First-principles data

Q: What does CCSD(T)//ωB97X-D3(BJ) give for the gas-phase dipolar dissociation e⁻ + CF₃SO₃H → SO₂(OH)⁻ + CF₃⁺ + e⁻ (parent molecule: trifluoromethanesulfonic acid) (remark: not checked against measurements)?
A: The thermodynamic energy threshold E_thr at 0 K is 8.70 eV.

Q: What does r²SCAN-D4//ωB97X-D3(BJ) give for the gas-phase ion-pair formation e⁻ + CHF2CF2CH2F → CH2FCF2⁻ (as loosely held pieces) + CHF2⁺ + e⁻ (parent molecule: 1,1,2,2,3-pentafluoropropane) (remark: not checked against measurements)?
A: The thermodynamic energy threshold E_thr at 0 K is 10.38 eV.

Task: estimate the CCSD(T)//ωB97X-D3(BJ) result for NbO⁻ formation by electron attachment to gas-phase NbOBr with loss of a neutral bromine atom (remark: not checked against measurements; some of this molecule's thresholds have a large triples correction).
Answer: thermodynamic energy threshold E_thr at 0 K 2.56 eV

Task: estimate the PBE0-D3(BJ)//ωB97X-D3(BJ) result for the gas-phase dipolar dissociation e⁻ + SnF₄(CO) → SnF₄⁻ + CO⁺ + e⁻ (remark: not checked against measurements).
Answer: thermodynamic energy threshold E_thr at 0 K 11.75 eV